DFT results

HSE06+D3(BJ) gives a neutral S vacancy (site 2 of 6) in Ti2Sn3S6Se4 (P3m1) (45-atom cell, from the pure elements) (remark: doubtful: it includes the strain energy of another functional's geometry) a defect formation energy of 2.58 eV.

PBEsol predicts that a neutral In antisite on the Au site (In_Au) (next to 5 Au, 4 In and 1 Sn) in SnIn2Au6 (C2/m, No. 12) (27-atom simulation cell, with respect to the elemental phases) has a defect formation energy of 0.06 eV.

PBEsol predicts that substitutional N on the C site (N_C) (site 2 of 4) in SnSi5C6 (R3, No. 146) (sublattice concentration 1/24) has a substitution energy of 0.31 eV.

SOGGA11 gives a neutral Y monovacancy (V_Y) in Co4YBaP4 (P4/mmm, No. 123) (40-atom simulation cell) a spin polarisation near the Fermi level of 9.61 %, a net spin moment of the cell of 5.013 μB and a largest spin moment on one atom of 0.332 μB.

WC predicts that a (0001)-oriented film of Ru2Mo (thickness ~13 Å, Co replacing the outermost Ru atoms) has a net moment of 0.25 μB/atom.

PBEsol predicts that Fe2Pd3Au (P4/mmm) has a bulk modulus of 191 GPa.

HSEsol gives a neutral Zr monovacancy (V_Zr) in TaZr2Hf2S10 (P-3m1, No. 164) (45-atom simulation cell) a density of states within about 0.4 eV of the Fermi level of 0.297 states/eV per atom.

r²SCAN gives NbMoSe4 (Pmma, No. 51) (remark: doubtful: it includes the strain energy of another functional's geometry) an energy of formation of -0.85 eV/atom.

r²SCAN predicts that a neutral Nb vacancy (site 1 of 4) in TaNb4CN4 (I4mm) (50-atom cell) (remark: doubtful: the average over energy may be far from the value at the Fermi level itself, and can even change the other way) has a density of states within about 0.4 eV of the Fermi level of 0.353 states/eV per atom.

HSE06 predicts that In2Se (Cmcm, No. 63) has a calculated band gap of 0.00 eV.

LDA gives a neutral Se monovacancy (V_Se) (site 3 of 4) in TlSbSe2 (P1, No. 1) (32-atom simulation cell) a calculated widest gap near the Fermi level of 0.390 eV and a calculated gap between filled and empty levels of 0.390 eV. When undoped TlSbSe2 (monoclinic, P21) is measured, the band gap is 0.82 eV (single crystal).

PBEsol gives substitutional Si on the B site (Si_B) in Tl3BO3 (P6_3/m, No. 176) (sublattice concentration 1/4) a substitution energy of 1.17 eV.

LDA gives the (100) surface plane of NiTiGeSi (Pmn2_1, No. 31) (5.8 Å thick film) a calculated band gap of 0.00 eV.

r²SCAN gives Sc8Se3S4 (C2/m, No. 12) a lattice constant a of 10.56 Å, a lattice constant b of 10.59 Å and a lattice constant c of 7.462 Å.

MACE-MPA-0 (machine-learned potential) predicts that GaIn3AlPt (I2_12_12_1, No. 24) has a bulk modulus of 59 GPa.

MACE-MPA-0+D3(BJ) (machine-learned potential) predicts that the (001) surface plane of pyrite-type GeN2 (11.7 Å thick film) has a surface energy of 1.31 J/m2.